## amorphous HfO₂, initial OH coverage 6.7 nm⁻², adsorbed HCl amount 6.7 nm⁻², cell area 1.20 nm²
r2SCAN+rVV10 results
remark: a rebuilt layer, which a real surface needn't reach; one patch of a glass that a learned potential made
mean Cl-Hf bond length (added Cl bonded to 1 Hf): 2.761 Å